Simulation summary

HF-mediated B–O bond scission in the B2O3 model cluster B(OH)2-OB(OH)2 in water, 1 M etchant, 3 more waters treated explicitly, associative channel; r2SCAN-D4/SMD//B3LYP-D4 (remark: this method missed its lab check); Δ‡G at 25 °C (greatest increase from the reactants or any preceding local minimum): 41.8 kJ mol⁻¹; log10(k_Eyring/s⁻¹) per bond at 25 °C with 1 mol/L etchant: 5.5
non-crystalline In–Ga–Zn oxide with [In]:[Ga]:[Zn] = 2:1:2, O atom (neighbours Ga at 1.86 Å (which has 5 O), Ga at 1.91 Å (5 O), In at 2.15 Å (5 O)), sample 1, generated by quenching, no defect introduced, smeared by 1 eV, energy axis anchored to the peak position measured for ZnO; LAK with a full core hole on r2SCAN geometries (remark: not checked against measurements; a learned potential made the glass); peak absorption cross section at the oxygen K edge (1st peak out of 3): 1.07 Mb; σ_peak (O K-edge, 2nd of 3 peaks): 0.82 Mb; O K-edge XANES peak cross-section (peak 3 of 3): 0.73 Mb
bare Cu(111), reaction RuO4 → RuO3* + O* at a full inhibitor layer of butanoic acid (bound by nPrCOOH → C4H7O2* + ½ H2; 6.1 per nm²), less one molecule per cell,, 1.48 nm² cell; r2SCAN+rVV10 (remark: not checked against measurements; the inhibitors move aside, over an unknown barrier; the top may be a constrained point on the way into the layer); ΔETS (vs. separated reactants): -0.84 eV; shift of the transition-state energy by the inhibitor, inhibited less uninhibited surface, each at its best site: 1.97 eV
HCl adsorbed on bare Ru(10-10), coverage 1.09 per nm², reacted: split into Cl (on Ru) and H (on Ru), 1 Cl-H bond opened; r2SCAN+rVV10; shortest Cl-Ru bond length between adsorbate and surface: 2.39 angstrom; shortest H-Ru bond length between adsorbate and surface: 1.86 angstrom
amorphous In-Ga oxide (In:Ga = 1:1), O atom (bonded to 1 In and 2 Ga; 3.75 Å from the defect) at interstitial H (charge -1; as H on metal; nearest metals In at 1.9 Å, In at 2.0 Å, Ga at 2.6 Å, In at 2.9 Å and Ga at 3.4 Å); LAK on r2SCAN geometries (remark: such values missed their lab check; a learned potential made the glass; usually not the lowest form at this charge; includes a lasting rearrangement of the glass); ¹⁷O QCC (C_Q): 5.57 MHz
rutile-type TiO2 with 2 substitutional La on the Ti sublattice and 1 vacancy on the O sublattice per 8-formula-unit cell, lowest-energy configuration found, (101) film coherently strained to MoO2, space group P1, ideal rutile axes; r2SCAN+rVV10 (remark: not checked against measurements; the rutile cell is probably only metastable; the rutile cell is partly reconstructed; for one orientation of the dopants; undoped rutile TiO2 comes out much too soft; includes local shifts around the defects); mean Ti polar displacement ⟨ua⟩: 0.000 angstrom; site-averaged Ti polar displacement δb: 0.003 angstrom; mean Ti polar displacement along the c axis: 0.069 angstrom; P_ion (formal charges): 10.9 μC/cm²
aqueous silicon oxynitride etch step in which water breaks the Si-O bond of the model cluster Si(OSiH3)2(NH2)-OSiH3 with the help of H3PO4, 1 M etchant, 3 more waters treated explicitly, associative channel; ωB97M-V/SMD//B3LYP-D4 (remark: this method missed its lab check); ΔE‡_elec(gas) contribution to ΔG‡ (25 °C): -53.6 kJ mol⁻¹; implicit-solvent correction to the activation free energy at 25 °C: 4.2 kJ mol⁻¹; ΔZPVE term in ΔG‡ (25 °C): 19.0 kJ mol⁻¹; thermal enthalpy correction to ΔG‡ (excluding ZPE) at 25 °C: -2.1 kJ mol⁻¹; −TΔS‡ at 25 °C: 63.1 kJ mol⁻¹
zirconium(III) nitride (Fm-3m), freestanding (100) thin film (t = 0.92 nm), 4 atomic layers thick, [001] transport direction, T = 300 K; r2SCAN (remark: not checked against measurements); width-normalized ballistic conductance: 11.2 G₀/nm; G_ballistic/A: 0.947 ×10¹⁵ S/m²; ballistic conductance per unit area relative to bulk: 0.902; conductivity ratio σ/σ_bulk assuming equal, constant relaxation times: 0.767
SiCl adsorbed on Si-terminated IrSi(011) (axes b < a < c); rev-vdW-DF2; net QTAIM charge on the adsorbate: 0.61 e; adsorbate-induced work function change, one adsorbate per 1.57 nm²: 0.05 eV; highest harmonic vibrational frequency of the adsorbate: 547 cm^-1
non-crystalline Hf2Si2O5N2, reaction Hf-N + NH3 → Hf-NH2 + H-N of one molecule with one Hf-N bond, one typical 2 Å bond, attacked Hf coordination: 5 O + 1 N, leaving N coordination: 2 Si + 1 Hf, angles to the bond at that N: 100°, 139°; r2SCAN+rVV10 (remark: a learned potential made the glass; other bonds change too; the attacked bond doesn't fully break; a higher saddle may lie on the way); ΔE_ZPE at the TS (vs. free gas + empty glass): 0.04 eV
the reaction Zn(C2H5)2* + MoOF4* → Zn(C2H5)2F* + MoOF3* on Mo(110); harmonic transition-state theory on rev-vdW-DF2 (remark: this method missed its lab check on barriers; a bond is so stretched that an adsorbate may be little more than its pieces; the barrier may be too low, as DFT didn't follow the whole path); 300 °C reverse rate constant per site at unit coverages, log10(k/s⁻¹): 6.6
hydroxylated monoclinic ZrO2(-111), with 4.5 bridging OH per nm², bis(ethylcyclopentadienyl)ruthenium adsorbed, 1.33 nm² cell; rev-vdW-DF2//r2SCAN+rVV10 (remark: not checked against measurements); adsorption energy of the intact molecule, negative when bound: -0.88 eV
the reaction Cu(P(CH3)3)(acac)* → Cu(acac)* + P(CH3)3* on Al-terminated θ-CuAl2(001), acac: acetylacetonate; RPBE//rev-vdW-DF2 (remark: a bond is so stretched that an adsorbate may be little more than its pieces; the barrier may be far too high, as the path may not begin at the reactant's lowest pose); activation barrier relative to the adsorbed reactant: 0.79 eV
gas-phase dissociative ionization e⁻ + CuCl(NCMe) → CuCl⁺ + MeCN + 2 e⁻, NCMe: acetonitrile; r2SCAN-D4//ωB97X-D3(BJ) (remark: not checked against measurements); thermochemical threshold at 0 K: 11.92 eV
an O vacancy in a stack of orthorhombic Hf0.5Zr0.5O2 between TiN(111) electrodes, 8.6 Å from the electrode's outer plane at interface 2, in the orthorhombic Hf0.5Zr0.5O2, at a site bonded to 2 Hf + 1 Zr, 6.3×10¹³ per cm²; LAK (remark: one site in one model); defect-to-electrode electron transfer (Bader charge analysis): -0.01
LuPdSn (P-62m), r2SCAN-relaxed structure; PBEsol; areal ballistic conductance for transport normal to the (0001) plane: 0.510 ×10¹⁵ S/m²; areal ballistic conductance for transport normal to the (10-10) plane: 0.213 ×10¹⁵ S/m²; areal ballistic conductance for transport normal to the (11-20) plane: 0.206 ×10¹⁵ S/m²; areal ballistic conductance for transport normal to the (10-11) plane: 0.469 ×10¹⁵ S/m²
2H-MoSe2 (P63/mmc), Hf on Mo's site; HSE06 (remark: spin-orbit coupling matters here, and is left out; less sure for a partly filled d or f shell); (2−/1−) double acceptor level above the valence band: 0.73 eV; (2−/1−) double acceptor level below the conduction band: 0.68 eV
H3PO4-induced B–O bond rupture in aqueous solution for the borosilicate glass model BF2-OSi(OH)3, plus 3 explicit H2O, etchant conc. 1 M, proceeding associatively on a path other than the lowest found; ωB97M-V/C-PCM//B3LYP-D4 (remark: this method missed its lab check; rough, as a constrained structure stands in for a saddle); Δ‡G at 25 °C (greatest increase from the reactants or any preceding local minimum): 78.1 kJ mol⁻¹
alpha-Al2O3 (R-3c), V on Al's site, charge -1, 3 unpaired electrons, no free-carrier scattering, 1e20 defects/cm³, 300 K, relaxation-time approximation; PBEsol (partly with r2SCAN force constants) + T-matrix and Boltzmann transport (remark: the same calculation in r2SCAN missed its lab check on dopants that give free carriers; the defect's scattering is probably a little low; leaves out scattering by the defect's spin or reorientation); frequency below which phonons contribute 50% of κL: 4.4 THz; phonon MFP at 50% thermal conductivity accumulation: 51 nm
RhAl (Pm-3m), randomly placed interstitial N atoms, 2.8 per 100 lattice sites; PBEsol; shortest N–N distance: 2.63 angstrom; smallest separation between any nitrogen atom and its nearest aluminum neighbour: 1.79 angstrom; smallest separation between any nitrogen atom and its nearest rhodium neighbour: 2.01 angstrom; shortest Al–Al distance: 2.62 angstrom; smallest separation between any aluminum atom and its nearest rhodium neighbour: 2.41 angstrom; shortest Rh–Rh distance: 2.79 angstrom
bare AlN(11-20) surface, reaction NH3(g) → NH2* + H* (dissociative adsorption; NH2 goes to the Al atom and H to the N atom) at two bonded surface atoms (bare Al and bare N), 1.07 nm² surface cell; transition-state theory on rev-vdW-DF2//r2SCAN+rVV10 (remark: r2SCAN+rVV10 missed its lab check on barriers); log10 r (r in s⁻¹ per free site), from the gas phase at 1 Torr and 1100 °C: 4.7; log10 r (r in s⁻¹ per free site), from the gas phase at 1 Torr and 1350 °C: 4.5; log10 r (r in s⁻¹ per free site), from the gas phase at 1 Torr and 1600 °C: 4.4; log10 of the surface reaction rate constant in s⁻¹, starting from the adsorbed state, at 1100 °C: 9.2; log10 of the surface reaction rate constant in s⁻¹, starting from the adsorbed state, at 1350 °C: 9.9; log10 of the surface reaction rate constant in s⁻¹, starting from the adsorbed state, at 1600 °C: 10.4
single Ti atom adsorbed on bare Si(100) in the p(2×2) asymmetric-dimer reconstruction; r2SCAN+rVV10 (remark: this method missed its lab check on barriers; assumes that the spin changes freely along the path); surface migration energy by the hopping mechanism, easiest direction: 1.354 eV
a-Si3N4 slab terminated by NH2 (4.3 nm⁻²) and NH (4.3 nm⁻²), ethanol adsorbed, 1.16 nm² supercell; transition-state theory on r2SCAN+rVV10 (remark: not checked against measurements; one patch of a glass that a learned potential made; the slab has a lower form); Arrhenius parameter Ea of molecular desorption at 250 °C: 0.77 eV; log10 of the pre-exponential factor for molecular desorption in s⁻¹ at 250 °C: 16.6; decadic logarithm of the molecular desorption rate constant in s⁻¹ at 150 °C: 7.3; decadic logarithm of the molecular desorption rate constant in s⁻¹ at 250 °C: 9.1; decadic logarithm of the molecular desorption rate constant in s⁻¹ at 350 °C: 10.3; decadic logarithm of the molecular desorption rate constant in s⁻¹ at 450 °C: 11.1
low-density a-InGaZnO4 (ρ = 4.75 g/cm³), H atom (neighbours Ga at 1.64 Å (which has 3 O), Zn at 1.75 Å (3 O); nearest O at 2.87 and 2.92 Å) at an O vacancy holding one H (charge 0; as H on metal; the missing O was bonded to 1 In, 1 Ga and 1 Zn; nearest metals Zn at 1.7 Å, Ga at 1.9 Å, In at 2.8 Å, Ga at 3.2 Å and Zn at 3.7 Å); r2SCAN (remark: a learned potential made the glass; it may ionize in a larger cell; this form is never the stable one in HSE06); Ns↑ − Ns↓ in the atom's PAW sphere: 0.006 electrons